Ti at the Σ5 (001) twist boundary in face-centred cubic Ir, replacing Ir at the most compressed boundary site, coverage of one solute atom per 0.74 nm² by r2SCAN meta-GGA (remark: this method missed its lab check) -> ΔE<sub>seg</sub> (bulk Ir substitutional reference, negative = exothermic segregation) 0.08 eV